{"formula": "gaseous MoOCl(NMe2)", "case": "name: chloro(dimethylamido)oxomolybdenum", "xc": "G0W0@ωB97X-D3(BJ)//ωB97X-D3(BJ)", "remark": "not checked against measurements; a ground state's spin is unsure", "binding energy of occupied level 7 (counted from the highest, with levels of like energy grouped) [eV]": 11.6, "binding energy of occupied level 8 (counted from the highest, with levels of like energy grouped) [eV]": 11.6, "binding energy of occupied level 9 (counted from the highest, with levels of like energy grouped) [eV]": 11.9, "binding energy of occupied level 10 (counted from the highest, with levels of like energy grouped) [eV]": 12.7, "binding energy of occupied level 11 (counted from the highest, with levels of like energy grouped) [eV]": 13.1, "binding energy of occupied level 12 (counted from the highest, with levels of like energy grouped) [eV]": 13.1}
{"formula": "supported W_5 cluster on bare m-WO3(001)", "case": "best structure from the search, no reaction with the substrate", "xc": "r2SCAN+rVV10", "remark": "this method missed its lab check; may include a change of the surface itself; an atom lies within the surface; includes the cost of raising sunken adatoms to the surface; rests on an intact structure that is metastable against reacting with the surface", "binding energy per atom against isolated adatoms (positive if bound) [eV]": -0.41, "energy to detach one atom as an isolated adatom [eV]": -0.04}
{"formula": "a-InZnO (In:Zn = 2:1)", "case": "O atom (bonded to 3 In and 1 Zn at 1.98 to 2.59 Å), quenched structure 4, no defects", "xc": "r2SCAN with semicore states", "remark": "such values missed their lab check; a learned potential made the glass", "quadrupole coupling C_Q of ¹⁷O [MHz]": -2.21}
{"formula": "a-InGaZnO (In:Ga:Zn = 2:1:2)", "case": "O atom (bonded to 1 Ga and 3 Zn; 3.21 Å from the defect) at interstitial H (charge +1; as a hydroxyl; nearest metals Ga at 2.4 Å, Zn at 2.4 Å, Ga at 2.9 Å, Zn at 3.0 Å and In at 3.3 Å)", "xc": "r²SCAN", "remark": "such values missed their lab check; a learned potential made the glass", "quadrupole coupling C_Q of ¹⁷O [MHz]": 3.98, "field-gradient asymmetry η": 0.51}
{"formula": "bare buckled-dimer Si(100)-p(2×2) + Br (6.8 nm⁻²)", "case": "recoil ejection of SiBr from the surface, whole SiBr group kicked along the outward surface normal, 3 Si–Si bonds to the surface, group's Si atom 2.10 Å below the topmost atom, 1.18 nm² cell, 0 K", "xc": "r²SCAN", "mean length of its Si-Si bonds to the surface (before the kick) [Å]": 2.37, "Si-Br bond length within the group (before the kick) [Å]": 2.22, "total Bader charge of the group (before the kick) [e]": -0.06}
{"formula": "α-quartz silicon dioxide", "case": "Na_i-B_Si, ground-state structure at each charge state q", "xc": "HSE06", "remark": "the supercell may bias an open shell's anisotropy; not checked against measurements", "lowest principal value of the elastic dipole (positive if it expands the crystal) (charge +1, Fermi level at the valence band top) [eV]": -4.7, "middle principal value of the elastic dipole (positive if it expands the crystal) (charge +1, Fermi level at the valence band top) [eV]": -2.1, "highest principal value of the elastic dipole (positive if it expands the crystal) (charge +1, Fermi level at the valence band top) [eV]": 10.0}
{"formula": "NbAl3 (niobium trialuminide)", "sg": "I4/mmm, no. 139", "case": "Rh_Al defect, lowest-energy inequivalent site, rich limits bounded by the elemental phases or spontaneous vacancy formation, competing compounds not considered", "xc": "RPBE on r2SCAN geometries", "remark": "not checked against measurements", "solution energy (Nb-rich, Rh from bulk Rh) [eV]": -0.62, "solution energy (Al-rich, Rh from bulk Rh) [eV]": -0.06}
{"formula": "Al0.25Ga0.75N with Si3N4 films on its polar faces", "case": "N atom (bonded to 2 Al at 1.76 to 1.83 Å and 1 Ga at 1.89 Å; 2.8 Å from the defect's centre; 1.2 Å into the Al0.25Ga0.75N from the interface at the N face (000-1) of Al0.25Ga0.75N) at an N vacancy (charge +3; 3.3 Å into the Al0.25Ga0.75N from the interface at the N face (000-1) of Al0.25Ga0.75N) in a stack", "xc": "PBEsol ΔSCF on HSE06 geometries", "remark": "atoms' shifts narrowly missed their lab check; one small model of the interface", "final-state (screening) part of the N 1s shift (relative to the same atom without the defect) [eV]": -0.11}
{"formula": "m-hafnium dioxide", "case": "H_i-W_Hf, charge -1, spin 1, about C1 symmetry, nucleus: O with 1 W at 2.01 Å and 2 Hf at 2.01 to 2.08 Å, 2.01 Å from the atom with the most spin", "xc": "r2SCAN on HSE06 geometries", "quadrupole coupling eQVzz/h of ¹⁷O [MHz]": -1.85, "net spin on the atom (in its Voronoi cell) [electrons]": 0.094}
{"formula": "atomic H adsorbate on the Si termination of NbSi2(10-12) after preadsorption of Nb to an areal density of 16.9 atoms/nm²", "case": "1.53 nm² of surface per periodic cell", "xc": "rev-vdW-DF2", "remark": "this method missed its lab check on clean surfaces; the surface itself rearranges; the layer rearranges into a lower form than its reference; an adsorbed state may be short-lived; the layer is metastable", "formation energy (against H2(g)) [eV]": -0.92, "change in adsorption energy from the clean surface (positive if weaker) [eV]": -0.47}
{"formula": "zincblende gallium(III) phosphide", "case": "Au_Ga defect, charge state +1, total spin 3/2, approximate point group Td (-43m)", "xc": "r2SCAN on HSE06 geometries", "remark": "the ground state is unsure", "net spin on all the Au atoms [electrons]": 0.47, "net spin on all the Ga atoms [electrons]": 0.28, "net spin on all the P atoms [electrons]": 2.25}
{"formula": "GaN(0001) with 0.75 ML Cl (three per four top-layer Ga atoms)", "case": "recoil ejection of Cl from the surface, Cl knocked outward at 0° to the surface normal, no atom higher, 1 Cl-Ga bond to the substrate, 1.05 nm² supercell at 0 K", "xc": "r²SCAN", "length of its Cl-Ga bond to the surface (before the kick) [Å]": 2.18, "Bader charge of the kicked Cl (before the kick) [e]": -0.60, "mean Bader charge of the Ga bonded to it (before the kick) [e]": 1.60}
{"formula": "beta-Ga2O3", "sg": "C2/m", "case": "Al on Ga's site next to a vacancy of O, on the O site with 3 Ga neighbours at a mean 1.91 Å and the Ga site with 6 O neighbours at a mean 2.00 Å, net spin 0 μB at charge +2 and 1 μB at charge +1, in a metastable form at charge +2", "xc": "HISS", "remark": "one charge is never the lowest (negative U); the pair isn't bound at some charges; one vibration describes it poorly; such values missed their lab check", "Huang Rhys factor (charge +2, from the geometry of charge +1)": 110, "effective phonon energy (charge +2, along the +2/+1 configuration coordinate) [meV]": 16, "effective phonon energy (charge +1, along the +2/+1 configuration coordinate) [meV]": 24}
{"formula": "the aqueous cleavage of the Si-N bond of Si(NH2)3-NH2 (a cluster model of silicon nitride) by OH⁻", "case": "6 further explicit waters, etchant at 1 mol/L, associative path", "xc": "ωB97M-V/C-PCM//B3LYP-D4", "remark": "this method missed its lab check; in ωB97M-V/SMD it lies below a neighboring minimum, so is no barrier from that side", "Gibbs energy of the second transition state relative to the separated reactants (H transfer, 25 °C) [kJ/mol]": 43.5, "Gibbs energy of the third transition state relative to the separated reactants (Si-N breaks and H transfer, 25 °C) [kJ/mol]": 24.6}
{"formula": "the gas-phase dissociation W(CO)5(thf)⁺ → W(CO)5 + THF⁺", "case": "thf: tetrahydrofuran", "xc": "ωB97M-V//ωB97X-D3(BJ)", "remark": "not checked against measurements; far from the other functionals", "dissociation energy at 0 K [eV]": 3.62}
{"formula": "C_Si at the NiSi2(111)/3C-SiC(111) coincidence interface with Si termination on both sides", "case": "one impurity atom per 1.13 nm², near-coincidence match of 9:13 surface cells, in-plane rotation 13.9°, misfit accommodated by straining SiC 2.9% and 2.9%", "xc": "r²SCAN", "remark": "not checked against measurements; an idealized interface, with no sites tried inside the SiC; the conductor would break within itself first", "free-surface segregation energy from its most stable form, off the lattice sites beside an empty Si site, in bulk NiSi2 (negative if bound) (solute on the NiSi2 fracture surface) [eV]": -0.24}
{"formula": "hafnium interstitial in amorphous Ir45Ta55", "case": "relaxation started from the biggest holes in the network, averaged over sites", "xc": "PBEsol on r2SCAN geometries", "remark": "the same calculation in r2SCAN missed its lab check; a learned potential made the glass; single hops understate the barrier to diffusion", "barrier of the easiest single hop [eV]": 1.36}
{"formula": "TeO2 in the amorphous state", "case": "reaction Te-O + NH3 → Te-NH2 + H-O of one molecule with one Te-O bond, site selected as typical, Te–O distance 2.03 Å, first shell of 4 O for the attacked Te and 2 Te for the leaving O, Te–O–Te = 123°", "xc": "r2SCAN+rVV10", "remark": "barely checked against measurements; a learned potential made the glass; other bonds change too; probably about 0.2 eV too low, to judge by coupled cluster on molecules; includes the molecule's move from another atom, where it may react more easily; the attacked bond doesn't fully break", "activation barrier (from the molecule's lowest state beside the bond) [eV]": 2.39}
{"formula": "zinc-blende-structure ZnS(110), clean", "case": "etch step *Zn + *SH + HBr(g) → *Zn-Br + H2S(g) (HBr turning SH into H2S; once the site has reacted with 1 HBr), simulation cell with a 1.22 nm² cross-section parallel to the surface", "xc": "RPBE//r2SCAN+rVV10", "remark": "not checked against measurements; a higher saddle may lie on the way; a lower path may exist; the barrier may be largely the molecule's release from another site; the saddle may be that of another motion", "activation barrier (from the adsorbed state) [eV]": 0.72, "transition-state energy (relative to the separated reactants) [eV]": 0.63, "reverse barrier (from the adsorbed products) [eV]": 1.27, "overall barrier (largest rise from any state to a later one, desorption included) [eV]": 0.72}
{"formula": "InGaZnO4 in the amorphous state", "case": "one N2 molecule, at one cell's bottleneck, in a ring of 4 Ga, 1 In, 1 Zn and 6 O atoms, centred 1.24 Å from the nearest atom of the undisturbed glass, closest contact N to O 2.04 Å, at the transition state", "xc": "r2SCAN+rVV10", "remark": "a learned potential made the glass; bonds of the glass change; a lower path may be missing", "Bader charge of the molecule [e]": -0.18, "bond length in the molecule [Å]": 1.120, "largest displacement of an atom of the glass [Å]": 1.30, "strain energy of the glass [eV]": 3.14}
{"formula": "perovskite BaTiO3 with 1 K for Ba and 1 Ta for Ti per 8 formula units", "case": "single SQS, zero stress, space group Cm, pseudocubic a ≤ b ≤ c", "xc": "GGA-PBEsol", "remark": "not checked against measurements; the cell is polar, so this may be a frozen ferroelectric's response; includes local shifts around the defects", "ionic polarization from formal charges [μC/cm²]": 20.3}
{"formula": "AlSb (aluminum antimonide)", "sg": "F-43m, no. 216", "case": "Sb-site O at the 90° Al-core Shockley partial, Burgers vector 1/6⟨112⟩, line along ⟨110⟩, glide plane (111), core structure: glide set, with the double-period reconstruction, one defect per 17.5 Å of line", "xc": "dielectric-dependent r2SCAN hybrid on r2SCAN geometries", "remark": "the same calculation in r2SCAN missed its lab check in Si; the core shifts or is rebuilt, so it depends on the defects' spacing; includes the potential of a charged line, which depends on the cell", "binding energy to the dislocation (positive if they attract, Fermi level at mid-gap, charge +1 at the core and -1 in the bulk) [eV]": 1.02}
{"formula": "the gas-phase addition Mo((CH3)3CN)2(N(CH3)2)2 + HCl → Mo((CH3)3CNH)((CH3)3CN)(N(CH3)2)2Cl", "xc": "transition-state theory with Eckart tunneling on PBE0-D3(BJ)//ωB97X-D3(BJ)", "remark": "not checked against measurements; overstated, as the saddle lies below the reactants; may be far slower at low pressure", "log10 of the rate constant in cm³ molecule⁻¹ s⁻¹ (100 °C, high-pressure limit)": -9.5, "log10 of the rate constant in cm³ molecule⁻¹ s⁻¹ (200 °C, high-pressure limit)": -9.8, "log10 of the rate constant in cm³ molecule⁻¹ s⁻¹ (300 °C, high-pressure limit)": -10.4, "log10 of the rate constant in cm³ molecule⁻¹ s⁻¹ (400 °C, high-pressure limit)": -10.9}
{"formula": "an O vacancy in amorphous In-Si oxide (In:Si = 14:1)", "case": "mean over 3 sites with 2 In + 1 Si around the O site", "xc": "HSE06", "remark": "a learned potential made the glass; not checked against measurements; the RPA puts such levels lower in energy; leaves out sites that trap nothing; some of its traps are shallow in r2SCAN, and may ionise in a larger cell", "transition level below conduction band (+2/0) [eV]": -1.38, "transition level below conduction band (+2/0, after any downhill hop at each charge) [eV]": -0.73}